DFT results

rhombohedral ordered GeTe0.25Se0.75 in R3m, no. 160, Sb-on-Te substitution (SbTe), site fraction 1/4
functional: GGA-PBEsol
lattice constant a: 7.912 Å
unit-cell edge length c: 10.17 Å
⟨d_NN⟩ (dopant site, 6-fold coordination): 2.811 Å
relative change in mean atomic volume: -0.963 %